Simulation summary

| Compound | Symmetry | Method | Result |
|---|---|---|---|
| monoclinic LiO₈ | P2/m | HSE | computed band gap 0.25 eV |
| monoclinic Cr₂O₅P | C2/c | r2SCAN+U | bulk modulus 162 GPa |
| orthorhombic TaScB₃ | Cmcm | r²SCAN | mean interband ε2 from 800 to 2500 nm 17 |
| tetragonal SnAu₂Y₂ | P4/mbm | r²SCAN | plasma frequency 4.35 eV; rms Fermi velocity 6.97 ×10⁵ m/s; resistivity times mean free path 18.9 ×10⁻¹⁶ Ω m²; lowest plasma frequency 3.08 eV; highest plasma frequency 6.15 eV; resistivity times mean free path along best axis 9.32 ×10⁻¹⁶ Ω m² |
| tetragonal AgZr₂Y | P4mm | r²SCAN | formation energy -0.05 eV per atom |
| tetragonal OsRb₂F₆ | I4/mmm | r²SCAN | hole mass (in the ab plane) 12 m_e |
| NbCrNi6 | Pmm2 | r²SCAN | states at the Fermi level 0.69 per eV per atom |
| monoclinic AlZn₃Sr₃ | C2/m | r²SCAN | electrons per atom (filled shells, Zn 3d) 10; band centre from the Fermi level (filled shells, Zn 3d) -7.27 eV; electrons per atom (filled shells, Al 3p) 3.4; band centre from the Fermi level (filled shells, Al 3p) -1.76 eV |
| double perovskite ReLa₂LiO₆ | - | r²SCAN | mean Bader basin volume (Li) 3.0 Å³; mean Bader basin volume (La) 17.7 Å³; mean Bader basin volume (Re) 10.0 Å³; mean Bader basin volume (O) 12.8 Å³ |
| trigonal PuMgAgCl₆ | P3̄1c | r2SCAN+U | field gradient Vzz (Ag) -0.37 ×10²¹ V/m²; field gradient's asymmetry (Ag) 0.60; field gradient Vzz (Mg) 0.026 ×10²¹ V/m²; field gradient's asymmetry (Mg) 0.81; quadrupole coupling size (Mg) 0.124 MHz; highest NQR line (Mg) 0.034 MHz |
| monoclinic Ti₄GdCa₃O₁₂ | Pm | HSE | computed gap of one spin 4.55 eV |
| Hf3Rh4Ag | R-3m | r²SCAN | mean Bader basin volume (Hf) 12.7 Å³; mean Bader basin volume (Rh) 19.5 Å³; mean Bader basin volume (Ag) 16.8 Å³ |